We ran DFT (r2SCAN) on Mg2N3Ta in C2/c and found that its mean phonon frequency ⟨ω⟩ for Mg atoms is 320 1/cm, its mean phonon frequency ⟨ω⟩ for Ta atoms is 182 1/cm and its mean phonon frequency ⟨ω⟩ for N atoms is 545 1/cm. When Cu3SbSe3 in Pnma is calculated with DFT (r2SCAN), the mean phonon frequency ⟨ω⟩ for Cu atoms is 107 1/cm, the mean phonon frequency ⟨ω⟩ for Sb atoms is 107 1/cm and the mean phonon frequency ⟨ω⟩ for Se atoms is 145 1/cm. When Br3Y in R-3 is calculated with r2SCAN+rVV10, the mean phonon frequency ⟨ω⟩ for Y atoms is 149 1/cm and the mean phonon frequency ⟨ω⟩ for Br atoms is 103 1/cm. When ScCoSi in Pnma is calculated with DFT (r2SCAN), the mean phonon frequency ⟨ω⟩ for Sc atoms is 222 1/cm, the mean phonon frequency ⟨ω⟩ for Co atoms is 207 1/cm and the mean phonon frequency ⟨ω⟩ for Si atoms is 324 1/cm. We ran r2SCAN+rVV10 on MgZnTe2 in P3m1 and found that its mean phonon frequency ⟨ω⟩ for Mg atoms is 240 1/cm, its mean phonon frequency ⟨ω⟩ for Zn atoms is 129 1/cm and its mean phonon frequency ⟨ω⟩ for Te atoms is 103 1/cm. We ran DFT (r2SCAN) on GeLi2S4Sr in I-42m and found that its mean phonon frequency ⟨ω⟩ for Li atoms is 307 1/cm, its mean phonon frequency ⟨ω⟩ for Sr atoms is 103 1/cm, its mean phonon frequency ⟨ω⟩ for Ge atoms is 217 1/cm and its mean phonon frequency ⟨ω⟩ for S atoms is 232 1/cm. When Co2InZr2 in P4/mbm is calculated with DFT (r2SCAN), the mean phonon frequency ⟨ω⟩ for Zr atoms is 152 1/cm, the mean phonon frequency ⟨ω⟩ for Co atoms is 178 1/cm and the mean phonon frequency ⟨ω⟩ for In atoms is 120 1/cm. We ran DFT (r2SCAN) on FeAs4 in C2/m and found that its arithmetic mean of the phonon frequencies is 207 1/cm, its first-moment Debye temperature is 397 K, its maximum phonon gap is 0 1/cm, its vibrational zero-point energy is 38.5 meV/atom and its specific heat at constant volume at 298 K is 0.321 J/g·K.